Calculated properties

formula  space group  system  functional  remark  result
GaInO4Zn  P2/m, monoclinic  complex of Zn-site Li and the F interstitial (Li_Zn–F_i), ordered-cation model, N↑ − N↓ equivalent to 4 μB at q = +2 and 3 μB at q = +1  HSE06  the same atoms are lower as another defect; the carrier changes its orbital on the way; from an extrapolated curve; such barriers missed their lab check, and real ones can be far lower  classical capture barrier from the configuration-coordinate curves (electron capture at charge +2) 0.44 eV; Marcus capture barrier (electron capture at charge +2) 0.87 eV; Marcus capture barrier (hole capture at charge +1) 0.21 eV
baddeleyite (O2Zr)  -  Zr-site Ni (Ni_Zr), spin magnetic moments of 2 and 1 μB in charge states 0 and -1, respectively  HSE06  the same atoms are lower as another defect; from an extrapolated curve; such barriers missed their lab check, and real ones can be far lower  classical capture barrier from the configuration-coordinate curves (electron capture at charge 0) 1.89 eV; Marcus capture barrier (electron capture at charge 0) 1.68 eV
tetragonal O3SrTi  I4/mcm, tetragonal  Ti-site Cu (Cu_Ti), overall spin moment 1 μB when the defect charge is 0, 2 μB when it is -1, metastable arrangement when it is 0  DD-r²SCAN  may be a broken-symmetry spin state; the carrier changes its orbital on the way; depends on the cell's size; may include a distortion of the host itself; from an extrapolated curve; such barriers missed their lab check, and real ones can be far lower  classical capture barrier from the configuration-coordinate curves (electron capture at charge 0) 1.09 eV; classical capture barrier from the configuration-coordinate curves (hole capture at charge -1) 0.08 eV
zinc-blende InP  F-43m  Re on In's site, net spin 1 μB at charge +1 and 0 μB at charge 0  DD-r²SCAN  from an extrapolated curve; such barriers missed their lab check, and real ones can be far lower  classical capture barrier from the configuration-coordinate curves (hole capture at charge 0) 0.74 eV
zircon-type O4SiZr  -  Zr-site La (La_Zr), spin magnetic moments of 2 and 1 μB in charge states +1 and 0, respectively  r²SCAN  less sure for a partly filled level; one charge would lose its carrier to a band; depends on the cell's size; such barriers missed their lab check, and real ones can be far lower  classical capture barrier from the configuration-coordinate curves (hole capture at charge 0) 0.14 eV; Marcus capture barrier (hole capture at charge 0) 0.14 eV
bixbyite O3Y2  -  H interstitial (H_i), spin magnetic moments of 0 and 1 μB in charge states +1 and 0, respectively  HISS  one charge is never the lowest (negative U); from an extrapolated curve; such barriers missed their lab check, and real ones can be far lower  classical capture barrier from the configuration-coordinate curves (electron capture at charge +1) 0.11 eV; Marcus capture barrier (electron capture at charge +1) 0.11 eV
zinc-blende GaP  -  H interstitial (H_i), overall spin moment 1 μB when the defect charge is 0, 0 μB when it is -1, metastable arrangement when it is 0  r²SCAN  one charge is never the lowest (negative U); the carrier changes its orbital on the way; from an extrapolated curve; such barriers missed their lab check, and real ones can be far lower  classical capture barrier from the configuration-coordinate curves (hole capture at charge -1) 0.00 eV
rutile O2Ti  -  Ti-site Pt (Pt_Ti), spin magnetic moments of 2 and 1 μB in charge states +2 and +1, respectively  DD-r²SCAN  the spin is unsure; depends on the cell's size; from an extrapolated curve; such barriers missed their lab check, and real ones can be far lower  classical capture barrier from the configuration-coordinate curves (electron capture at charge +2) 1.22 eV
HfSiO4  I41/amd  vanadium (V, which isn't a vacancy) on Hf's site, net spin 0 μB at charge +1 and 1 μB at charge 0  r²SCAN  such barriers missed their lab check, and real ones can be far lower  classical capture barrier from the configuration-coordinate curves (hole capture at charge 0) 0.03 eV; Marcus capture barrier (hole capture at charge 0) 0.02 eV
diamond-cubic Ge  Fd-3m  S on Ge's site next to a vacancy of Ge, net spin 0 μB at charge 0 and 1 μB at charge -1  HISS  the spin is unsure; from an extrapolated curve; such barriers missed their lab check, and real ones can be far lower  classical capture barrier from the configuration-coordinate curves (electron capture at charge 0) 0.56 eV
α-Al2O3  R-3c  W on Al's site, net spin 1 μB at charge +2 and 2 μB at charge +1  HISS  the carrier changes its orbital on the way; a lower state was found; from an extrapolated curve; such barriers missed their lab check, and real ones can be far lower  classical capture barrier from the configuration-coordinate curves (hole capture at charge +1) 1.10 eV
c-In2O3  -  In-site Cd (Cd_In), In sublattice position coordinated by 6 O atoms, mean separation 2.19 Å, total spin magnetization 2 μB (charge state +1), 1 μB (charge state 0)  HSE06  the same atoms are lower as another defect; the host also self-traps holes; such barriers missed their lab check, and real ones can be far lower  classical capture barrier from the configuration-coordinate curves (hole capture at charge 0) 0.01 eV; Marcus capture barrier (hole capture at charge 0) 0.02 eV
HfO4Zr  Pc, monoclinic  complex of Hf-site Mg and the H interstitial (Mg_Hf–H_i), overall spin moment 1 μB when the defect charge is 0, 0 μB when it is -1, metastable arrangement when it is -1  HISS  one charge is never the lowest (negative U); such barriers missed their lab check, and real ones can be far lower  classical capture barrier from the configuration-coordinate curves (electron capture at charge 0) 2.13 eV; Marcus capture barrier (electron capture at charge 0) 1.85 eV
HfO2  Pca21, orthorhombic  O-site N (N_O), O site with Hf coordination number 3 and average bond distance 2.10 Å, supercell moment 1 μB for charge 0, 0 μB for charge -1, metastable atomic arrangement for charge -1  HSE06  from an extrapolated curve; such barriers missed their lab check, and real ones can be far lower  classical capture barrier from the configuration-coordinate curves (hole capture at charge -1) 0.30 eV
wurtzite ZnO  P63mc  Mo on Zn's site, net spin 0 μB at charge +4 and 1 μB at charge +3  DD-r²SCAN  an unsure charge correction; from an extrapolated curve; such barriers missed their lab check, and real ones can be far lower  classical capture barrier from the configuration-coordinate curves (electron capture at charge +4) 0.45 eV
C-type O3Sc2  -  missing Sc atom (V_Sc), Sc sublattice position coordinated by 6 O atoms, mean separation 2.12 Å, total spin magnetization 1 μB (charge state -2), 0 μB (charge state -3)  HISS  one charge is never the lowest (negative U); from an extrapolated curve; such barriers missed their lab check, and real ones can be far lower  classical capture barrier from the configuration-coordinate curves (hole capture at charge -3) 0.10 eV
4H-CSi  P63mc, hexagonal  complex of C-site N and a missing C atom (N_C–V_C), h and k C sites, moment 0 μB for q = +1 and 1 μB for q = 0, metastable structure for q = +1  DD-r²SCAN  from an extrapolated curve; such barriers missed their lab check, and real ones can be far lower  classical capture barrier from the configuration-coordinate curves (electron capture at charge +1) 0.66 eV; classical capture barrier from the configuration-coordinate curves (hole capture at charge 0) 1.06 eV
argutite (GeO2)  -  Ge-site Y (Y_Ge), spin magnetic moments of 1 and 0 μB in charge states 0 and -1, respectively  HSE06  such barriers missed their lab check, and real ones can be far lower  classical capture barrier from the configuration-coordinate curves (electron capture at charge 0) 0.78 eV
hexagonal La2O3  P-3m1  Si on La's site, net spin 1 μB at charge 0 and 0 μB at charge -1, in a metastable form at charge 0  r²SCAN  one charge is never the lowest (negative U); such barriers missed their lab check, and real ones can be far lower  classical capture barrier from the configuration-coordinate curves (electron capture at charge 0) 0.00 eV; Marcus capture barrier (electron capture at charge 0) 0.00 eV
periclase (MgO)  -  Mg-site Pt (Pt_Mg), spin magnetic moments of 1 and 0 μB in charge states -1 and -2, respectively  HSE06  the carrier changes its orbital on the way; one vibration describes it poorly; from an extrapolated curve; such barriers missed their lab check, and real ones can be far lower  classical capture barrier from the configuration-coordinate curves (hole capture at charge -2) 2.46 eV
zinc-blende AsGa  F-43m, cubic  complex of As-site Se and a missing As atom (Se_As–V_As), overall spin moment 1 μB when the defect charge is -1, 0 μB when it is -2, metastable arrangement when it is -1  r²SCAN  one charge is never the lowest (negative U); the same atoms are lower as another defect; it has rearranged away from the named sites; from an extrapolated curve; such barriers missed their lab check, and real ones can be far lower  classical capture barrier from the configuration-coordinate curves (hole capture at charge -2) 0.61 eV
rhombohedral LaAlO3  R-3c  vacancy of Al, net spin 3 μB at charge +2 and 2 μB at charge +1  HSE06  the same atoms are lower as another defect; the spin is unsure; the carrier changes its orbital on the way; from an extrapolated curve; such barriers missed their lab check, and real ones can be far lower  classical capture barrier from the configuration-coordinate curves (electron capture at charge +2) 2.06 eV; classical capture barrier from the configuration-coordinate curves (hole capture at charge +1) 0.06 eV; Marcus capture barrier (hole capture at charge +1) 0.08 eV
2H-AlN  -  complex of Al-site Ge and a missing N atom (Ge_Al–V_N), spin magnetic moments of 0 and 1 μB in charge states +2 and +1, respectively  DD-r²SCAN  from an extrapolated curve; such barriers missed their lab check, and real ones can be far lower  classical capture barrier from the configuration-coordinate curves (electron capture at charge +2) 1.34 eV
diamond cubic Si  Fd-3m, cubic  substitutional Tc (Tc_Si), spin magnetic moments of 2 and 1 μB in charge states +1 and 0, respectively  DD-r²SCAN  such barriers missed their lab check, and real ones can be far lower  classical capture barrier from the configuration-coordinate curves (hole capture at charge 0) 0.00 eV; Marcus capture barrier (hole capture at charge 0) 0.00 eV